Li2Au2TiS4 [I-42m, tetragonal] was studied in PBEsol, where its hole mass (harmonic mean over directions) equals 0.551 m_e, its shear modulus (Hill average) equals 15.59 GPa, its Young's modulus (Hill average) equals 41.15 GPa, its elastic constant C11 equals 97.32 GPa, its elastic constant C12 equals 38.92 GPa and its elastic constant C13 equals 23.75 GPa.
Within r2SCAN, KAgO [P4/nmm, tetragonal] (remark: doubtful) is found to have a hole mass (harmonic mean over directions) of 2.075 m_e.
Mg3BN3 [P4/mmm, tetragonal] was studied in r2SCAN (remark: doubtful), where its hole mass (harmonic mean over directions) equals 0.836 m_e.
Within r2SCAN+D3(BJ), Ga4Te3Se [Pm, monoclinic] is found to have a hole mass (harmonic mean over directions) of 0.274 m_e, a shear modulus (Hill average) of 17.27 GPa, a Young's modulus (Hill average) of 42.69 GPa, a highest zone-centre vibration of the computed cell of 297.5 cm⁻¹, an energy of mixing from GaSe and GaTe in the R3m structure of 15.15 meV/atom and a Poisson's ratio (Hill average) of 0.236.
Within MGGAC, Hf2SnGeO8 [Cmmm, orthorhombic] is found to have a hole mass (harmonic mean over directions) of 1.747 m_e.
Within vdW-DF2, Li5Cl4F [R-3m, rhombohedral] is found to have a hole mass (harmonic mean over directions) of 1.607 m_e.
NaH2I [Pmmn, orthorhombic] was studied in r2SCAN (remark: doubtful), where its hole mass (harmonic mean over directions) equals 1.322 m_e.
Within AM05, B4P2AsSb [Pmm2] is found to have a hole mass (harmonic mean over directions) of 0.263 m_e.
CsK2F3 [P-3m1, trigonal] was studied in PBEsol (remark: doubtful), where its hole mass (harmonic mean over directions) equals 4.339 m_e.
Within PBEsol, LiGaS2 [I-42d, tetragonal] is found to have a hole mass (harmonic mean over directions) of 0.582 m_e, a shear modulus (Hill average) of 21.60 GPa, a Young's modulus (Hill average) of 56.19 GPa, an elastic constant C11 of 66.17 GPa and an elastic constant C12 of 30.61 GPa.
Within r2SCAN+D3(BJ), TaBiO5 [P4/n, tetragonal] is found to have a hole mass (harmonic mean over directions) of 1.959 m_e.
Within mBJ, CuAuAl2O4 [P-6m2] (1 + 1 superlattice) (remark: doubtful) is found to have a hole mass (harmonic mean over directions) of 6.022 m_e.
Within r2SCAN, LuScV2O8 [I-4, tetragonal] (remark: doubtful) is found to have a hole mass (harmonic mean over directions) of 1.982 m_e.
Ba2PbSrO4 [Cmmm, orthorhombic] was studied in mBJ (remark: doubtful), where its hole mass (harmonic mean over directions) equals 0.951 m_e.
Within TASK, MgGa2PbN4 [I-42m, tetragonal] is found to have a hole mass (harmonic mean over directions) of 0.375 m_e.
Within LDA, KHSe [R3m, rhombohedral] is found to have a hole mass (harmonic mean over directions) of 0.653 m_e, an elastic constant C11 of 31.24 GPa, an elastic constant C12 of 17.83 GPa, an elastic constant C13 of 12.61 GPa and an elastic constant C33 of 22.80 GPa.
Within HSE06, Ag2SnSeSTe [Cc] is found to have a hole mass (harmonic mean over directions) of 0.263 m_e and an energy of mixing from Ag2SnSe2Te and Ag2SnS2Te in the Cmc21 structure of -0.372 meV/atom.
Hf4N4At3Br [Fmm2, orthorhombic] was studied in vdW-DF2, where its hole mass (harmonic mean over directions) equals 0.605 m_e and its energy of mixing from HfNAt and HfNBr in the Pmmn structure equals -1.188 meV/atom.
Within PBEsol, Pb5SnSe3Te3 [P3m1, trigonal] (remark: doubtful: the gap is so narrow that the bands may be inverted) is found to have a hole mass (harmonic mean over directions) of 0.084 m_e.
Hf3S5Se [Cm, monoclinic] was studied in TASK, where its hole mass (harmonic mean over directions) equals 0.885 m_e.
LiNa2AgI4 [I-42m, tetragonal] was studied in LDA, where its hole mass (harmonic mean over directions) equals 2.031 m_e.
Within PBEsol, Cd2Mg3ZnS6 [P1, triclinic] is found to have a hole mass (harmonic mean over directions) of 0.549 m_e, a shear modulus (Hill average) of 19.72 GPa, a Young's modulus (Hill average) of 53.46 GPa, a Poisson's ratio (Hill average) of 0.355 and a longitudinal speed of sound in a polycrystal of 5.087 km/s.
Sr4Au4As3P [Imm2, orthorhombic] was studied in r2SCAN, where its hole mass (harmonic mean over directions) equals 0.140 m_e.
Within PBEsol, Cu3ScAl2O6 [C2/m, monoclinic] (remark: doubtful) is found to have a hole mass (harmonic mean over directions) of 3.434 m_e.
Within r2SCAN, RbPbIrH6 [P3m1] is found to have a hole mass (harmonic mean over directions) of 2.186 m_e.
Within HSE06, ZnGa2SnN4 [Pmm2, orthorhombic] (remark: doubtful) is found to have a hole mass (harmonic mean over directions) of 0.792 m_e.
Within r2SCAN, AgZnPO4 [I-4] (remark: doubtful) is found to have a hole mass (harmonic mean over directions) of 1.901 m_e.
MgCd3S2Te2 [Fmm2] was studied in r2SCAN, where its hole mass (harmonic mean over directions) equals 0.349 m_e and its highest zone-centre vibration of the computed cell equals 316.3 cm⁻¹.
Within SOGGA, CdMgZn3S2Te3 [Cm, monoclinic] (remark: doubtful) is found to have a hole mass (harmonic mean over directions) of 0.250 m_e.
Within PBEsol, Ca4NBiTe [Cmcm, orthorhombic] is found to have a hole mass (harmonic mean over directions) of 0.216 m_e, a shear modulus (Hill average) of 30.24 GPa, a Young's modulus (Hill average) of 74.90 GPa, a Poisson's ratio (Hill average) of 0.238 and a longitudinal speed of sound in a polycrystal of 4.326 km/s.
Na3LiSr2Se4 [Cm] was studied in PBEsol, where its hole mass (harmonic mean over directions) equals 0.637 m_e, its shear modulus (Hill average) equals 18.93 GPa, its Young's modulus (Hill average) equals 47.53 GPa, its highest zone-centre vibration of the computed cell equals 302.6 cm⁻¹, its energy of mixing from Li2SrSe2 and Na2SrSe2 in the P-3m1 structure equals 15.51 meV/atom and its Poisson's ratio (Hill average) equals 0.255.
Zn5Hg3S8 [P3m1, trigonal] was studied in r2SCAN, where its hole mass (harmonic mean over directions) equals 0.471 m_e.